compound & space group & system & theory & heat of formation [eV atom⁻¹] \\
\hline
CaBeSi$_2$As$_4$ & No. 82 & - & r2SCAN & -0.3 \\
CoInGe & No. 62 & - & r2SCAN & 0.0 \\
Fe$_3$Ir$_2$ & No. 139 & - & r2SCAN & -0.1 \\
lanthanum metaborate (LaB$_3$O$_6$) & No. 15 & - & HSE06 & -2.9 \\
NaGa5O8 & Cm & - & HSE06 & -1.9 \\
Ti6PtIn & Fm-3m & - & r2SCAN & -0.3 \\
LiCdPS$_4$ & No. 82 & - & r2SCAN & -0.8 \\
Ho$_3$O$_4$Cl & No. 63 & - & r2SCAN+rVV10 & -3.8 \\
CdInAlSe$_4$ & No. 82 & - & r2SCAN & -0.9 \\
YPS4 & P-1 & - & r2SCAN+rVV10 & -1.2 \\
SiTeS & No. 14 & - & r2SCAN+rVV10 & -0.4 \\
Li$_2$AgF$_6$ & No. 136 & - & r2SCAN & -2.0 \\
GaAl2N3 & Cm & - & r2SCAN & -1.3 \\
Co$_8$Ge & No. 139 & - & r2SCAN & 0.0 \\
Zn2SnSiAs4 & I-4 & - & r2SCAN & -0.3 \\
cesium tetrathioarsenate (Cs$_3$AsS$_4$) & No. 217 & - & r2SCAN & -1.0 \\
PrEr$_3$S$_6$ & No. 11 & - & HSE06 & -2.3 \\
La$_3$Te$_4$ & No. 220 & - & r2SCAN & -1.9 \\
BeCdSn$_2$P$_4$ & No. 82 & - & r2SCAN+rVV10 & -0.2 \\
ZrNiIr & No. 194 & - & r2SCAN & -0.7 \\
HfTiZnN & Cmcm & - & r2SCAN & -1.0 \\
V$_5$SiC$_2$ & No. 63 & - & r2SCAN & -0.6 \\
YCo$_3$B$_2$ & No. 191 & without spin polarization & r2SCAN & -0.4 \\
UPt3 & P63/mmc & no spin & r2SCAN & -0.8 \\